{"formula": "non-crystalline In-Zn oxide of metal composition In:Zn = 2:1", "case": "O atom (bonded to 3 In and 1 Zn; 3.18 Å from the defect) at an O vacancy (charge +2; the missing O was bonded to 3 In and 1 Zn; nearest metals Zn at 2.0 Å, In at 2.4 Å, In at 2.5 Å, In at 2.6 Å and In at 3.3 Å)", "xc": "r²SCAN", "remark": "not checked against measurements; a learned potential made the glass; without the cell's charged background, about 0.2 eV higher per unit of positive charge; with the core hole its sign may differ", "initial-state oxygen 1s core-electron binding energy minus its mean value in the film without defects [eV]": 0.16, "initial-state ΔBE(O 1s) vs. the same atom without the defect [eV]": 0.09}
{"formula": "non-crystalline In-Ga oxide of metal composition In:Ga = 1:1", "case": "O atom (bonded to 2 In and 1 Ga; 2.52 Å from the defect) at an O vacancy holding one H (charge -1; as H on metal; the missing O was bonded to 1 In and 2 Ga; nearest metals Ga at 1.6 Å, Ga at 1.6 Å, In at 2.3 Å, In at 3.4 Å and Ga at 3.6 Å)", "xc": "r²SCAN", "remark": "not checked against measurements; a learned potential made the glass; metals trap two of the electrons, and in HSE06 such forms are almost never as stable as charge +1; without the cell's charged background, about 0.2 eV higher per unit of positive charge; with the core hole its sign may differ", "initial-state oxygen 1s core-electron binding energy minus its mean value in the film without defects [eV]": -0.40, "initial-state ΔBE(O 1s) vs. the same atom without the defect [eV]": -0.25}
{"formula": "amorphous In-Ga-Zn oxide (In:Ga:Zn = 5:1:3)", "case": "O atom (bonded to 3 In and 1 Zn; 3.04 Å from the defect) at an O vacancy with one H 2.4 Å away (charge -1; as H on metal; the missing O was bonded to 2 In, 1 Ga and 1 Zn; the metals nearest to the vacant site are In at 1.5 Å, In at 1.8 Å, Zn at 2.6 Å, Ga at 2.9 Å and Zn at 3.7 Å)", "xc": "r²SCAN", "remark": "not checked against measurements; a learned potential made the glass; it may ionize in a larger cell; metals trap two of the electrons, and in HSE06 such forms are almost never as stable as charge +1; without the cell's charged background, about 0.2 eV higher per unit of positive charge; with the core hole its sign may differ", "initial-state oxygen 1s core-electron binding energy minus its mean value in the film without defects [eV]": -0.14, "initial-state ΔBE(O 1s) vs. the same atom without the defect [eV]": -0.23}
{"formula": "amorphous In-Ga-Zn oxide (In:Ga:Zn = 1:3:6)", "case": "O atom (neighbours Ga at 1.84 Å (which has 4 O), Zn at 1.91 Å (4 O), Zn at 1.96 Å (4 O); 3.57 Å from the defect) at an O vacancy holding one H (charge -1; as H on metal; the missing O was bonded to 2 Ga and 1 Zn; nearest metals Ga at 1.7 Å, Zn at 1.9 Å, Ga at 2.5 Å, Zn at 3.2 Å and Ga at 3.3 Å)", "xc": "r²SCAN", "remark": "not checked against measurements; a learned potential made the glass; it may ionize in a larger cell; metals trap two of the electrons, and in HSE06 such forms are almost never as stable as charge +1; without the cell's charged background, about 0.2 eV higher per unit of positive charge; with the core hole its sign may differ", "initial-state oxygen 1s core-electron binding energy minus its mean value in the film without defects [eV]": -0.74, "initial-state ΔBE(O 1s) vs. the same atom without the defect [eV]": -0.56}
{"formula": "amorphous In-Zn oxide (In:Zn = 1:3)", "case": "O atom (bonded to 1 In and 3 Zn; 3.84 Å from the defect) (the lower in shift of 2 such) at an O vacancy (charge +2; the missing O was bonded to 4 Zn; nearest metals Zn at 2.2 Å, Zn at 2.4 Å, Zn at 2.5 Å, Zn at 2.8 Å and Zn at 3.5 Å)", "xc": "r²SCAN", "remark": "not checked against measurements; a learned potential made the glass; without the cell's charged background, about 0.2 eV higher per unit of positive charge; with the core hole its sign may differ", "initial-state oxygen 1s core-electron binding energy minus its mean value in the film without defects [eV]": -0.11, "initial-state ΔBE(O 1s) vs. the same atom without the defect [eV]": -0.05}
{"formula": "amorphous In-Ga-Zn-O (In:Ga:Zn = 4:1:1)", "case": "O atom (bonded to 4 In; 3.70 Å from the defect) at an O vacancy (charge +2; the missing O was bonded to 2 In and 1 Zn; nearest metals In at 2.3 Å, Zn at 2.4 Å, In at 2.6 Å, Zn at 2.9 Å and In at 3.1 Å)", "xc": "r²SCAN", "remark": "not checked against measurements; a learned potential made the glass; without the cell's charged background, about 0.2 eV higher per unit of positive charge; with the core hole its sign may differ", "initial-state oxygen 1s core-electron binding energy minus its mean value in the film without defects [eV]": 0.21, "initial-state ΔBE(O 1s) vs. the same atom without the defect [eV]": 0.05}
{"formula": "amorphous In-Ga-Zn-O (In:Ga:Zn = 3:2:1)", "case": "O atom (bonded to 3 In; 3.33 Å from the defect) at interstitial H (charge -1; as a hydroxyl; nearest metals Ga at 2.5 Å, In at 2.7 Å, In at 2.9 Å, In at 2.9 Å and In at 3.0 Å)", "xc": "r²SCAN", "remark": "not checked against measurements; a learned potential made the glass; it may ionize in a larger cell; metals trap two of the electrons, and in HSE06 such forms are almost never as stable as charge +1; includes a lasting rearrangement of the glass; without the cell's charged background, about 0.2 eV higher per unit of positive charge; with the core hole its sign may differ", "initial-state oxygen 1s core-electron binding energy minus its mean value in the film without defects [eV]": -0.20, "initial-state ΔBE(O 1s) vs. the same atom without the defect [eV]": -0.06}
{"formula": "amorphous In-Zn oxide (In:Zn = 1:1)", "case": "O atom (bonded to 2 In and 2 Zn; 3.82 Å from the defect) at interstitial H (charge +1; as a hydroxyl; nearest metals Zn at 2.3 Å, Zn at 2.3 Å, Zn at 2.6 Å, In at 2.6 Å and In at 2.8 Å)", "xc": "r²SCAN", "remark": "not checked against measurements; a learned potential made the glass; without the cell's charged background, about 0.2 eV higher per unit of positive charge; with the core hole its sign may differ", "initial-state oxygen 1s core-electron binding energy minus its mean value in the film without defects [eV]": -0.08, "initial-state ΔBE(O 1s) vs. the same atom without the defect [eV]": 0.12}
{"formula": "non-crystalline Ga-Zn oxide of metal composition Ga:Zn = 2:1", "case": "O atom (neighbours Ga at 1.86 Å (which has 4 O), Ga at 1.87 Å (4 O), Zn at 1.98 Å (4 O); 2.4 Å from the defect) at an O vacancy (charge +2; the missing O was bonded to 2 Ga and 1 Zn; nearest metals Zn at 1.7 Å, Ga at 2.2 Å, Ga at 2.6 Å, Ga at 3.1 Å and Zn at 3.1 Å)", "xc": "r²SCAN", "remark": "not checked against measurements; a learned potential made the glass; includes a lasting rearrangement of the glass; without the cell's charged background, about 0.2 eV higher per unit of positive charge; with the core hole its sign may differ", "initial-state oxygen 1s core-electron binding energy minus its mean value in the film without defects [eV]": 0.67, "initial-state ΔBE(O 1s) vs. the same atom without the defect [eV]": 0.91}
{"formula": "amorphous In-Ga-Zn-O (In:Ga:Zn = 3:1:1)", "case": "O atom (neighbours In at 2.03 Å (which has 5 O), In at 2.04 Å (5 O), In at 2.16 Å (6 O); 3.88 Å from the defect) at an O vacancy (charge 0; the missing O was bonded to 1 In and 2 Ga; nearest metals In at 1.4 Å, Ga at 1.8 Å, Ga at 2.3 Å, In at 3.5 Å and In at 3.5 Å)", "xc": "r²SCAN", "remark": "not checked against measurements; a learned potential made the glass; it may ionize in a larger cell; with the core hole its sign may differ", "initial-state oxygen 1s core-electron binding energy minus its mean value in the film without defects [eV]": -0.60, "initial-state ΔBE(O 1s) vs. the same atom without the defect [eV]": -0.60}
{"formula": "non-crystalline Ga-Zn oxide of metal composition Ga:Zn = 5:1", "case": "O atom (bonded to 2 Ga; to 3 Ga without the defect; 3.48 Å from the defect) at interstitial H (charge -1; as a hydroxyl; nearest metals Zn at 2.3 Å, Ga at 2.3 Å, Ga at 2.4 Å, Ga at 2.7 Å and Ga at 3.0 Å)", "xc": "r²SCAN", "remark": "not checked against measurements; a learned potential made the glass; metals trap two of the electrons; includes a lasting rearrangement of the glass; without the cell's charged background, about 0.2 eV higher per unit of positive charge; with the core hole its sign may differ", "initial-state oxygen 1s core-electron binding energy minus its mean value in the film without defects [eV]": -1.03, "initial-state ΔBE(O 1s) vs. the same atom without the defect [eV]": -0.69}
{"formula": "non-crystalline In-Ga oxide of metal composition In:Ga = 1:2", "case": "O atom (bonded to 1 In and 2 Ga; 3.03 Å from the defect) at interstitial H (charge -1; as H on metal; nearest metals Ga at 1.8 Å, In at 2.0 Å, In at 2.7 Å, Ga at 3.2 Å and In at 3.4 Å)", "xc": "r²SCAN", "remark": "not checked against measurements; a learned potential made the glass; usually not the lowest form at this charge; without the cell's charged background, about 0.2 eV higher per unit of positive charge; with the core hole its sign may differ", "initial-state oxygen 1s core-electron binding energy minus its mean value in the film without defects [eV]": 0.06, "initial-state ΔBE(O 1s) vs. the same atom without the defect [eV]": -0.17}
{"formula": "amorphous In-Ga-Zn oxide (In:Ga:Zn = 1:1:2)", "case": "O atom (bonded to 2 In and 1 Ga; 3.68 Å from the defect) at interstitial H (charge +1; as a hydroxyl; nearest metals Zn at 2.4 Å, In at 2.6 Å, In at 2.7 Å, Zn at 2.9 Å and Zn at 3.0 Å)", "xc": "r²SCAN", "remark": "not checked against measurements; a learned potential made the glass; without the cell's charged background, about 0.2 eV higher per unit of positive charge; with the core hole its sign may differ", "initial-state oxygen 1s core-electron binding energy minus its mean value in the film without defects [eV]": 0.26, "initial-state ΔBE(O 1s) vs. the same atom without the defect [eV]": 0.26}
{"formula": "amorphous In-Ga-Zn-O (In:Ga:Zn = 2:3:1)", "case": "O atom (bonded to 1 In, 2 Ga and 1 Zn; 3.00 Å from the defect) at interstitial H (charge -1; as a hydroxyl; nearest metals Zn at 2.2 Å, In at 2.4 Å, In at 2.6 Å, In at 2.8 Å and Ga at 3.3 Å)", "xc": "r²SCAN", "remark": "not checked against measurements; a learned potential made the glass; metals trap two of the electrons, and in HSE06 such forms are almost never as stable as charge +1; without the cell's charged background, about 0.2 eV higher per unit of positive charge; with the core hole its sign may differ", "initial-state oxygen 1s core-electron binding energy minus its mean value in the film without defects [eV]": -0.27, "initial-state ΔBE(O 1s) vs. the same atom without the defect [eV]": 0.05}
{"formula": "In2O3 (amorphous)", "case": "O atom (neighbours In at 2.16 Å (which has 6 O), In at 2.19 Å (6 O), In at 2.19 Å (4 O), In at 2.35 Å (6 O); 2.59 Å from the defect) at interstitial H (charge -1; as H on metal; nearest metals In at 1.9 Å, In at 2.7 Å, In at 2.9 Å, In at 3.1 Å and In at 3.2 Å)", "xc": "r²SCAN", "remark": "not checked against measurements; a learned potential made the glass; usually not the lowest form at this charge; without the cell's charged background, about 0.2 eV higher per unit of positive charge; with the core hole its sign may differ", "initial-state oxygen 1s core-electron binding energy minus its mean value in the film without defects [eV]": 0.12, "initial-state ΔBE(O 1s) vs. the same atom without the defect [eV]": -0.29}
{"formula": "amorphous In-Ga-Zn-O (In:Ga:Zn = 10:1:1)", "case": "O atom (bonded to 3 In and 1 Ga; 2.51 Å from the defect) at interstitial H (charge -1; as H on metal; nearest metals In at 1.7 Å, In at 2.0 Å, In at 3.1 Å, In at 3.5 Å and Ga at 3.7 Å)", "xc": "r²SCAN", "remark": "not checked against measurements; a learned potential made the glass; usually not the lowest form at this charge; without the cell's charged background, about 0.2 eV higher per unit of positive charge; with the core hole its sign may differ", "initial-state oxygen 1s core-electron binding energy minus its mean value in the film without defects [eV]": -0.14, "initial-state ΔBE(O 1s) vs. the same atom without the defect [eV]": -0.09}
{"formula": "amorphous In-Ga-Zn-O (In:Ga:Zn = 1:2:1)", "case": "O atom (bonded to 1 In and 3 Ga; 2.96 Å from the defect) at interstitial H (charge -1; as H on metal; nearest metals In at 1.7 Å, Ga at 1.8 Å, Ga at 2.5 Å, Zn at 3.1 Å and Ga at 3.4 Å)", "xc": "r²SCAN", "remark": "not checked against measurements; a learned potential made the glass; usually not the lowest form at this charge; includes a lasting rearrangement of the glass; without the cell's charged background, about 0.2 eV higher per unit of positive charge; with the core hole its sign may differ", "initial-state oxygen 1s core-electron binding energy minus its mean value in the film without defects [eV]": 0.47, "initial-state ΔBE(O 1s) vs. the same atom without the defect [eV]": 0.32}
{"formula": "non-crystalline In-Ga oxide of metal composition In:Ga = 2:1", "case": "O atom (bonded to 2 In and 1 Ga; 3.83 Å from the defect) at interstitial H (charge +1; as a hydroxyl; nearest metals Ga at 2.5 Å, In at 2.7 Å, In at 2.8 Å, Ga at 3.1 Å and In at 3.1 Å)", "xc": "r²SCAN", "remark": "not checked against measurements; a learned potential made the glass; includes a lasting rearrangement of the glass; without the cell's charged background, about 0.2 eV higher per unit of positive charge; with the core hole its sign may differ", "initial-state oxygen 1s core-electron binding energy minus its mean value in the film without defects [eV]": 0.18, "initial-state ΔBE(O 1s) vs. the same atom without the defect [eV]": 0.04}
{"formula": "amorphous In-Ga-Zn oxide (In:Ga:Zn = 2:1:1)", "case": "O atom (bonded to 1 In, 2 Ga and 1 Zn; 2.12 Å from the defect) at interstitial H (charge +1; as a hydroxyl; nearest metals In at 2.5 Å, In at 2.5 Å, Ga at 2.5 Å, Ga at 2.5 Å and In at 2.9 Å)", "xc": "r²SCAN", "remark": "not checked against measurements; a learned potential made the glass; without the cell's charged background, about 0.2 eV higher per unit of positive charge; with the core hole its sign may differ", "initial-state oxygen 1s core-electron binding energy minus its mean value in the film without defects [eV]": 0.75, "initial-state ΔBE(O 1s) vs. the same atom without the defect [eV]": 0.14}
{"formula": "non-crystalline Ga-Zn oxide of metal composition Ga:Zn = 1:2", "case": "O atom (bonded to 1 Ga and 2 Zn; 3.56 Å from the defect) at an O vacancy holding two H (charge +2; as one H on metal and a hydroxyl; the missing O was bonded to 1 Ga and 3 Zn; nearest metals Zn at 1.7 Å, Zn at 2.0 Å, Zn at 2.9 Å, Ga at 3.0 Å and Zn at 3.1 Å)", "xc": "r²SCAN", "remark": "not checked against measurements; a learned potential made the glass; includes a lasting rearrangement of the glass; without the cell's charged background, about 0.2 eV higher per unit of positive charge; with the core hole its sign may differ", "initial-state oxygen 1s core-electron binding energy minus its mean value in the film without defects [eV]": -0.31, "initial-state ΔBE(O 1s) vs. the same atom without the defect [eV]": -0.05}
{"formula": "non-crystalline In-Ga oxide of metal composition In:Ga = 3:1", "case": "O atom (bonded to 4 In; 3.56 Å from the defect) at an O vacancy holding one H (charge +1; as H on metal; the missing O was bonded to 3 In and 1 Ga; nearest metals In at 2.0 Å, In at 2.4 Å, Ga at 2.5 Å, In at 2.6 Å and In at 2.8 Å)", "xc": "r²SCAN", "remark": "not checked against measurements; a learned potential made the glass; includes a lasting rearrangement of the glass; without the cell's charged background, about 0.2 eV higher per unit of positive charge; with the core hole its sign may differ", "initial-state oxygen 1s core-electron binding energy minus its mean value in the film without defects [eV]": 0.09, "initial-state ΔBE(O 1s) vs. the same atom without the defect [eV]": -0.03}
{"formula": "InGaZnO4 quenched into the amorphous state at 3 K ps⁻¹", "case": "O atom (bonded to 2 In, 1 Ga and 1 Zn; 3.98 Å from the defect) at interstitial H (charge +1; as a hydroxyl; nearest metals Ga at 2.3 Å, Ga at 2.6 Å, In at 2.8 Å, Zn at 2.9 Å and In at 3.0 Å)", "xc": "r²SCAN", "remark": "not checked against measurements; a learned potential made the glass; includes a lasting rearrangement of the glass; without the cell's charged background, about 0.2 eV higher per unit of positive charge; with the core hole its sign may differ", "initial-state oxygen 1s core-electron binding energy minus its mean value in the film without defects [eV]": -0.54, "initial-state ΔBE(O 1s) vs. the same atom without the defect [eV]": -0.32}
{"formula": "amorphous In-Zn oxide (In:Zn = 5:1)", "case": "O atom (bonded to 3 In; 3.14 Å from the defect) at interstitial H (charge -1; as a hydroxyl; nearest metals Zn at 2.4 Å, In at 2.6 Å, In at 2.9 Å, In at 3.0 Å and In at 3.0 Å)", "xc": "r²SCAN", "remark": "not checked against measurements; a learned potential made the glass; the structure isn't a minimum in HSE06; it may ionize in a larger cell; metals trap two of the electrons, and in HSE06 such forms are almost never as stable as charge +1; includes a lasting rearrangement of the glass; without the cell's charged background, about 0.2 eV higher per unit of positive charge; with the core hole its sign may differ", "initial-state oxygen 1s core-electron binding energy minus its mean value in the film without defects [eV]": -0.32, "initial-state ΔBE(O 1s) vs. the same atom without the defect [eV]": 0.08}
{"formula": "Ga2O3 (amorphous)", "case": "O atom (bonded to 3 Ga; 3.58 Å from the defect) at an O vacancy (charge +2; the missing O was bonded to 3 Ga; nearest metals Ga at 2.2 Å, Ga at 2.5 Å, Ga at 2.5 Å, Ga at 3.0 Å and Ga at 3.6 Å)", "xc": "r²SCAN", "remark": "not checked against measurements; a learned potential made the glass; without the cell's charged background, about 0.2 eV higher per unit of positive charge; with the core hole its sign may differ", "initial-state oxygen 1s core-electron binding energy minus its mean value in the film without defects [eV]": -0.44, "initial-state ΔBE(O 1s) vs. the same atom without the defect [eV]": -0.07}